{"formula": "CdGeTeO₆", "sg": "P312, #149", "xc": "LAK", "remark": "doubtful", "harmonic mean of the directional hole effective masses [m0]": 1.275}
{"formula": "NaKSe", "sg": "P4/nmm, #129", "xc": "DFT (r2SCAN)", "harmonic mean of the directional hole effective masses [m0]": 1.479}
{"formula": "Na2BiInTe4", "sg": "P2/m", "xc": "DFT (r2SCAN)", "harmonic mean of the directional hole effective masses [m0]": 0.610}
{"formula": "Mg₂GeO₄ (magnesium orthogermanate)", "sg": "P3̄m1, #164", "xc": "r²SCAN+D3(BJ)-ATM", "harmonic mean of the directional hole effective masses [m0]": 8.749}
{"formula": "Na2AcYTe4", "sg": "P2/m", "xc": "DFT (r2SCAN)", "harmonic mean of the directional hole effective masses [m0]": 0.460, "largest normal-mode wavenumber at the simulation cell's Brillouin-zone center [cm^-1]": 168.9}
{"formula": "MgCdZnS₃", "sg": "P1, #1", "xc": "AM05", "harmonic mean of the directional hole effective masses [m0]": 0.460}
{"formula": "Li₂ZnSi", "sg": "F4̄3m, #216", "xc": "SCAN", "harmonic mean of the directional hole effective masses [m0]": 0.113}
{"formula": "ScAgSe₂", "sg": "P2/m, #10", "xc": "TASK", "harmonic mean of the directional hole effective masses [m0]": 0.357}
{"formula": "AuInTeSe", "sg": "P1, #1", "xc": "DFT (r2SCAN)", "remark": "doubtful", "harmonic mean of the directional hole effective masses [m0]": 1.117}
{"formula": "Rb₂AuI", "sg": "R3̄m, #166", "xc": "DFT-LDA", "remark": "doubtful", "harmonic mean of the directional hole effective masses [m0]": 3.930}
{"formula": "NaBiF4", "sg": "I41/amd", "xc": "DFT (r2SCAN)", "harmonic mean of the directional hole effective masses [m0]": 3.546}
{"formula": "Rb₄CdP₂", "sg": "R3̄m, #166", "xc": "DFT (PBEsol)", "harmonic mean of the directional hole effective masses [m0]": 1.872, "Hill shear modulus [GPa]": 7.36, "polycrystalline Young's modulus (Hill) [GPa]": 19.09, "second-order elastic constant C11 [GPa]": 27.20, "second-order elastic constant C12 [GPa]": 10.11}
{"formula": "Sr₃Zn₃Bi₂AsH₃", "sg": "R3, #146", "xc": "LDA+U", "harmonic mean of the directional hole effective masses [m0]": 0.574, "mixing enthalpy with respect to P3m1 SrZnBiH and P3m1 SrZnAsH [meV atom⁻¹]": 8.344}
{"formula": "KLiMg₃O₄", "sg": "Cm, #8", "xc": "DFT-LDA", "harmonic mean of the directional hole effective masses [m0]": 1.332}
{"formula": "Cs₂Sr₂PBi", "sg": "P4mm, #99", "xc": "DFT (r2SCAN)", "remark": "doubtful", "harmonic mean of the directional hole effective masses [m0]": 0.926}
{"formula": "BiNbO₄ (bismuth niobate)", "sg": "Cm, #8", "xc": "DFT (PBEsol)", "remark": "doubtful", "harmonic mean of the directional hole effective masses [m0]": 1.873}
{"formula": "HfSn₂GeO₈", "sg": "Pmmm, #47", "xc": "DFT (r2SCAN)", "harmonic mean of the directional hole effective masses [m0]": 1.807}
{"formula": "KZnHgAlS₄", "sg": "C2, #5", "xc": "DFT (r2SCAN)", "harmonic mean of the directional hole effective masses [m0]": 1.639, "largest normal-mode wavenumber at the simulation cell's Brillouin-zone center [cm^-1]": 462.7}
{"formula": "MgZn₃Se₃Te", "sg": "Pmm2, #25", "xc": "AM05+U", "remark": "doubtful", "harmonic mean of the directional hole effective masses [m0]": 0.328}
{"formula": "TlKF2", "sg": "R-3m", "xc": "SCAN+rVV10", "harmonic mean of the directional hole effective masses [m0]": 3.141}
{"formula": "ordered Sr₀.₇₅Ba₀.₂₅S", "sg": "Cmmm, #65", "xc": "DFT (PBEsol)", "harmonic mean of the directional hole effective masses [m0]": 0.507, "Hill shear modulus [GPa]": 31.88, "polycrystalline Young's modulus (Hill) [GPa]": 79.19, "isotropic Poisson ratio (VRH)": 0.242, "longitudinal wave velocity of the polycrystalline aggregate [km s⁻¹]": 4.885}
{"formula": "Hg₃Mg₃Se₅Te", "sg": "P3m1, #156", "xc": "TASK", "harmonic mean of the directional hole effective masses [m0]": 0.338}
{"formula": "Ba₃Hf₂PbO₉", "sg": "P3̄m1, #164", "xc": "DFT (PBEsol)", "remark": "doubtful", "harmonic mean of the directional hole effective masses [m0]": 1.198}
{"formula": "MgCdHgSe3", "sg": "Cm", "xc": "DFT (PBEsol)", "harmonic mean of the directional hole effective masses [m0]": 0.189, "Hill shear modulus [GPa]": 14.72, "polycrystalline Young's modulus (Hill) [GPa]": 40.23, "isotropic Poisson ratio (VRH)": 0.366, "longitudinal wave velocity of the polycrystalline aggregate [km s⁻¹]": 3.489}